We ran a dielectric-dependent hybrid + spin-orbit coupling on β-AlGaO3/β-Al1.5In0.5O3 on β-AlGaO3(010) (remark: this method failed a lab check: barrier for holes) and found that its valence band offset of β-AlGaO₃ with respect to β-Al₁.₅In₀.₅O₃ is 0.237 eV.
We ran HSE06 + spin-orbit coupling on the junction between AlGaAs (Al content 56.25%) and AlAsP (P content 18.75%) grown on GaAs(001) and found that its conduction band offset of AlAs₀.₈₁₂₅P₀.₁₈₇₅ with respect to Al₀.₅₆₂₅Ga₀.₄₃₇₅As is -0.325 eV, its valence band offset of Al₀.₅₆₂₅Ga₀.₄₃₇₅As with respect to AlAs₀.₈₁₂₅P₀.₁₈₇₅ is 0.329 eV, its calculated energy gap of Al₀.₅₆₂₅Ga₀.₄₃₇₅As is 1.956 eV and its calculated energy gap of AlAs₀.₈₁₂₅P₀.₁₈₇₅ is 1.959 eV.
We ran HSE06 + spin-orbit coupling on Cd0.875Mg0.125S/MgSe on InP(001) and found that its conduction band offset of MgSe with respect to Cd₀.₈₇₅Mg₀.₁₂₅S is 1.089 eV, its valence band offset of Cd₀.₈₇₅Mg₀.₁₂₅S with respect to MgSe is 0.125 eV, its calculated energy gap of Cd₀.₈₇₅Mg₀.₁₂₅S is 2.309 eV and its calculated energy gap of MgSe is 3.524 eV.
We ran r2SCAN+rVV10 on trigonal Mg(OH)₂(0001) grown on tetragonal RuO₂(101) (remark: this method missed its lab check) and found that its normal component of the film's electronic dielectric tensor is 2.56.
When 6H SiC(101̄0) grown on hexagonal AlN(101̄0) is calculated with r2SCAN+rVV10, the W_sep is 4.45 J m-2, the shortest interatomic distance across the interface is 1.76 Å and the interface dipole Δ is 1.85 eV.
We ran r2SCAN+rVV10 on hexagonal Os(0001) grown on trigonal Ge₂As₂Te₅(0001) (remark: this method failed a lab check: work of separation) and found that its W_sep is 1.77 J m-2.
We ran r2SCAN+rVV10 with HSE06 band edges on the trigonal AgScSe₂(101̄2)/rhombohedral Ba₂PCl(0001) interface and found that its valence band offset of AgScSe₂ with respect to Ba₂PCl is -0.78 eV and its conduction band offset of AgScSe₂ with respect to Ba₂PCl is -1.25 eV.
We ran r2SCAN+rVV10 with HSE06 band edges on the NiSi₂(111)–ML PdSe₂ interface (remark: the sheet didn't stay whole; this method failed a lab check: a barrier's change between two contacts, against spectra) and found that its electron injection barrier is 0.962 eV and its hole injection barrier is 1.283 eV.
When the Ni₂Ga₃–Si(001) interface is calculated with r2SCAN, the interfacial energy is 0.88 J m-2.
We ran r2SCAN+rVV10 with HSE06 band edges on cubic Cu(110)/rhombohedral AlF₃(011̄2) (remark: this method failed a lab check: a barrier's change between two metals on one substrate) and found that its electron injection barrier is 2.01 eV and its hole injection barrier is 8.74 eV.
We ran r2SCAN with HSE06 band edges on ScNiSi on diamond(110) (remark: this method failed its lab check) and found that its electron injection barrier is 4.33 eV and its hole injection barrier is 0.96 eV.
We ran r2SCAN+rVV10 with HSE06 band edges on P21/c MoO2(010) on P4mm PbTiO3(100) (remark: this method failed a lab check: a barrier's change between two metals on one substrate) and found that its electron injection barrier is 0.80 eV and its hole injection barrier is 2.06 eV.
When the tetragonal AlInP₂(100) [zincblende (110)]/tetragonal Ga₂AsP(112) [zincblende (110)] interface, fit 4 is calculated with HSE06 (remark: not checked against measurements), the valence band offset of AlInP₂ with respect to Ga₂AsP is -0.38 eV and the conduction band offset of AlInP₂ with respect to Ga₂AsP is 0.04 eV.
When hexagonal Ru(101̄1) grown on 6H SiC(101̄0) is calculated with r2SCAN+rVV10, the shortest interatomic distance across the interface is 1.94 Å and the interface dipole Δ is -0.07 eV.
When the interface between Ir(001) and ilmenite-type MgTiO₃(101̄4) is calculated with r2SCAN+rVV10 (remark: this method failed a lab check: a work of adhesion's change between two substrates), the W_sep is 1.35 J m-2, the adhesion work (no more than twice the surface energy of the metal) is 1.35 J m-2 and the Young contact angle θ_Y is 128 deg.
When the VN(100)–ML PdSe₂ interface is calculated with r2SCAN+rVV10 with HSE06 band edges (remark: this method failed a lab check: a barrier's change between two contacts, against spectra), the electron injection barrier is 0.511 eV and the hole injection barrier is 1.734 eV.
We ran r2SCAN+rVV10 on P31c Ge3N4(10-10) on Pm-3m CsPbF3(110) and found that its W_sep is 0.86 J m-2, its shortest interatomic distance across the interface is 1.78 Å and its interface dipole Δ is 1.15 eV.
We ran r2SCAN with HSE06 band edges on TiSe on AlN(0001) (remark: this method failed its lab check) and found that its electron injection barrier is 1.28 eV and its hole injection barrier is 4.32 eV.
When an InSe/BiOBr van der Waals heterostructure is calculated with r2SCAN+rVV10 with HSE06 band edges, the conduction band offset of InSe with respect to BiOBr is 0.774 eV.
We ran r2SCAN with HSE06 band edges on the LaRh₃–CdS(0001) interface (remark: this method failed its lab check) and found that its electron injection barrier is -0.42 eV and its hole injection barrier is 2.59 eV.
We ran r2SCAN+rVV10 with HSE06 band edges on the cubic NaCl(110)/tetragonal PbTiO₃(100) interface and found that its valence band offset of NaCl with respect to PbTiO₃ is -0.64 eV and its conduction band offset of NaCl with respect to PbTiO₃ is 3.19 eV.
When cubic MgSe₂(100) grown on cubic YNiBi(100) is calculated with r2SCAN+rVV10, the W_sep is 1.54 J m-2, the shortest interatomic distance across the interface is 2.30 Å and the interface dipole Δ is 0.81 eV.
We ran r2SCAN+rVV10 with HSE06 band edges on TiN(001) on TiO2(110) (brookite structure) and found that its electron injection barrier is 0.35 eV.
When IrSn on ZnO(10-10) is calculated with r2SCAN, the interfacial energy is 1.16 J m-2.